When C20H20N4O18Tb2 (P-1) is calculated with r2SCAN+rVV10, the electron density of states mass is 17 m_e, the effective density of conduction states at 300 K is 1.7e+21 per cm³, the distance to the next conduction band is 0.41 eV, the hole mass is 17 m_e, the hole mass within layers is 13 m_e and the hole density of states mass is 9.5 m_e.
We ran r2SCAN+rVV10 on C24H28Ni2 (P-1) and found that its electron density of states mass is 3.8 m_e, its effective density of conduction states at 300 K is 1.8e+20 per cm³, its distance to the next conduction band of its spin is 0.45 eV, its hole mass is 6.0 m_e, its hole density of states mass is 4.6 m_e and its effective density of valence states at 300 K is 2.5e+20 per cm³.
When NbSeI (R3m) is calculated with r2SCAN+rVV10, the electron density of states mass is 4.0 m_e, the effective density of conduction states at 300 K is 2e+20 per cm³, the distance to the next conduction band of its spin is 0.13 eV, the distance to the conduction bottom of the other spin is 0.16 eV, the hole mass is 13 m_e and the hole density of states mass is 12 m_e.
When 6H-SiC (P63mc) is calculated with r2SCAN meta-GGA, the electron density of states mass is 1.9 m_e, the effective density of conduction states at 300 K is 6.5e+19 per cm³, the distance to the next conduction band is 0.00 eV, the hole mass is 1.2 m_e, the hole density of states mass is 2.3 m_e and the effective density of valence states at 300 K is 9e+19 per cm³. In the lab, SiC (P63mc) shows a hole mass of 1 m_e (6H, p-type, Hall measurements).
We ran r2SCAN+rVV10 on AlGeBr5 (Cc) and found that its electron density of states mass is 2.3 m_e, its effective density of conduction states at 300 K is 8.9e+19 per cm³, its distance to the next conduction band is 0.24 eV, its hole mass is 1.0 m_e, its hole density of states mass is 1.5 m_e and its effective density of valence states at 300 K is 4.6e+19 per cm³.
We ran r2SCAN+U on MnRb2O4 (Pnma) and found that its electron density of states mass is 2.8 m_e, its effective density of conduction states at 300 K is 1.2e+20 per cm³, its distance to the next conduction band of its spin is 0.00 eV, its distance to the conduction bottom of the other spin is 0.90 eV, its hole mass is 6.0 m_e and its hole density of states mass is 4.0 m_e.
We ran r2SCAN+rVV10 on Gd2Cs3Cl9 (P-3m1) and found that its electron density of states mass is 35 m_e, its effective density of conduction states at 300 K is 5.2e+21 per cm³, its distance to the next conduction band of its spin is 0.04 eV, its hole mass is 2.8 m_e, its hole density of states mass is 7.7 m_e and its effective density of valence states at 300 K is 5.3e+20 per cm³.
We ran r2SCAN+rVV10 on K2PaSe3 (C2/m) and found that its electron density of states mass is 13 m_e, its effective density of conduction states at 300 K is 1.1e+21 per cm³, its distance to the next conduction band of its spin is 0.00 eV, its hole density of states mass is 31 m_e, its effective density of valence states at 300 K is 4.2e+21 per cm³ and its distance to the next valence band of its spin is 1.85 eV.
When CsF4 (P21/c) is calculated with r2SCAN meta-GGA, the electron density of states mass is 23 m_e, the effective density of conduction states at 300 K is 2.8e+21 per cm³, the distance to the next conduction band is 0.00 eV, the hole mass is 17 m_e, the hole density of states mass is 19 m_e and the effective density of valence states at 300 K is 2e+21 per cm³.
When InAsO3 (Pnma) is calculated with r2SCAN meta-GGA, the electron density of states mass is 1.4 m_e, the effective density of conduction states at 300 K is 3.9e+19 per cm³, the distance to the next conduction band is 0.80 eV, the hole mass is 2.7 m_e, the hole density of states mass is 4.1 m_e and the effective density of valence states at 300 K is 2.1e+20 per cm³.
We ran r2SCAN+rVV10 on Rb2PoI6 (I4/m) and found that its electron density of states mass is 1.4 m_e, its effective density of conduction states at 300 K is 4.2e+19 per cm³, its distance to the next conduction band is 0.65 eV, its hole mass is 1.3 m_e, its hole density of states mass is 5.5 m_e and its effective density of valence states at 300 K is 3.3e+20 per cm³.
We ran r2SCAN+rVV10 on BaPrAlSe4 (P21/m) and found that its electron density of states mass is 0.59 m_e, its effective density of conduction states at 300 K is 1.1e+19 per cm³, its distance to the next conduction band is 1.09 eV, its hole mass is 0.65 m_e, its hole density of states mass is 1.4 m_e and its effective density of valence states at 300 K is 4e+19 per cm³.
We ran r2SCAN+U on Cs2Fe2O9P2 (P-1) and found that its electron density of states mass is 30 m_e, its effective density of conduction states at 300 K is 4.1e+21 per cm³, its distance to the next conduction band of its spin is 0.03 eV, its hole mass is 19 m_e, its hole density of states mass is 13 m_e and its effective density of valence states at 300 K is 1.2e+21 per cm³.
When TaHS2 (R3m) is calculated with r2SCAN+rVV10, the electron density of states mass is 2.5 m_e, the effective density of conduction states at 300 K is 9.6e+19 per cm³, the distance to the next conduction band is 0.65 eV, the hole mass is 0.85 m_e, the hole density of states mass is 3.0 m_e and the effective density of valence states at 300 K is 1.3e+20 per cm³.
We ran r2SCAN+U on Cs2TlUCl8 (P2/m) and found that its electron density of states mass is 12 m_e, its effective density of conduction states at 300 K is 1e+21 per cm³, its distance to the next conduction band of its spin is 0.00 eV, its distance to the conduction bottom of the other spin is 0.45 eV, its hole mass is 4.3 m_e and its hole density of states mass is 5.5 m_e.
We ran r2SCAN+rVV10 on Tb2NdRb3Se6 (C2/m) and found that its electron density of states mass is 1.3 m_e, its effective density of conduction states at 300 K is 3.8e+19 per cm³, its distance to the next conduction band is 0.34 eV, its hole mass is 0.74 m_e, its hole density of states mass is 1.4 m_e and its effective density of valence states at 300 K is 4.3e+19 per cm³.
When K2B12F12 (C2/c) is calculated with r2SCAN meta-GGA, the electron density of states mass is 0.74 m_e, the effective density of conduction states at 300 K is 1.6e+19 per cm³, the distance to the next conduction band is 0.59 eV, the hole density of states mass is 28 m_e, the effective density of valence states at 300 K is 3.7e+21 per cm³ and the distance to the next valence band is 0.00 eV.
We ran r2SCAN meta-GGA on NiRaIO6 (P312) and found that its electron density of states mass is 2.4 m_e, its effective density of conduction states at 300 K is 9.3e+19 per cm³, its distance to the next conduction band of its spin is 2.26 eV, its distance to the conduction bottom of the other spin is 1.01 eV, its hole mass is 5.6 m_e and its hole density of states mass is 3.7 m_e.
When FrMgAuS2 (Cmme) is calculated with r2SCAN+rVV10, the electron density of states mass is 0.45 m_e, the effective density of conduction states at 300 K is 7.5e+18 per cm³, the distance to the next conduction band is 0.52 eV, the hole mass is 0.58 m_e, the hole density of states mass is 1.6 m_e and the effective density of valence states at 300 K is 4.9e+19 per cm³.
We ran r2SCAN+rVV10 on ZrCs2As2 (Ibam) and found that its electron density of states mass is 2.3 m_e, its effective density of conduction states at 300 K is 8.6e+19 per cm³, its distance to the next conduction band is 0.01 eV, its hole mass is 0.44 m_e, its hole density of states mass is 0.68 m_e and its effective density of valence states at 300 K is 1.4e+19 per cm³.
We ran r2SCAN meta-GGA on RuO5P (C2/c) and found that its electron density of states mass is 1.5 m_e, its effective density of conduction states at 300 K is 4.5e+19 per cm³, its distance to the next conduction band of its spin is 0.32 eV, its hole mass is 1.2 m_e, its hole density of states mass is 3.5 m_e and its effective density of valence states at 300 K is 1.6e+20 per cm³.
We ran r2SCAN+rVV10 on C2H12Cl6N6Sn (C2/c) and found that its electron density of states mass is 1.3 m_e, its effective density of conduction states at 300 K is 3.6e+19 per cm³, its distance to the next conduction band is 0.22 eV, its hole mass is 8.3 m_e, its hole density of states mass is 10 m_e and its effective density of valence states at 300 K is 8e+20 per cm³.
When AuAgK2O4 (Amm2) is calculated with r2SCAN meta-GGA, the electron density of states mass is 1.7 m_e, the effective density of conduction states at 300 K is 5.5e+19 per cm³, the distance to the next conduction band is 1.15 eV, the hole mass is 2.9 m_e, the hole density of states mass is 4.7 m_e and the effective density of valence states at 300 K is 2.6e+20 per cm³.
We ran r2SCAN+U on InMgCeBr6 (P-31c) and found that its electron density of states mass is 30 m_e, its effective density of conduction states at 300 K is 4.2e+21 per cm³, its distance to the next conduction band of its spin is 0.00 eV, its distance to the conduction bottom of the other spin is 0.85 eV, its hole density of states mass is 13 m_e and its effective density of valence states at 300 K is 1.2e+21 per cm³.